* α-cristobalite SiO2(101) slab bearing 4.9 single silanols (≡Si-OH) per square nanometer of surface, band of the bend of OH bonded to Si (mixed with the motion of the slab's own bonds; Si-O stretch of OH bonded to Si; the lower in wavenumber of 2 such; one mode per cell) at the reacting site after the step Mg-O-H* + HfCl4 → Mg-O-HfCl3* + HCl (earlier: MgCp2 binds at O-H and loses Cp as CpH, then H2O replaces the grafted group's Cp with OH, releasing CpH), 1.6 nm² cell: rev-vdW-DF2 (remark: such values missed their lab check in r2SCAN+rVV10; the product may have lower forms; less sure, as it couples to atoms that were held) harmonic frequency 844 cm⁻¹